Simulation summary

Compound & Space group & System & Theory & Result \\
\hline
Sr$_2$Au$_2$Bi & P4/mbm & - & LDA & atomic volume 27.0 A^3/atom \\
roterbärite (CuPdBiSe$_3$) & - & (010) surface plane, 11.9 Å thick film & optB88-vdW & theoretical smallest direct gap 0.352 eV \\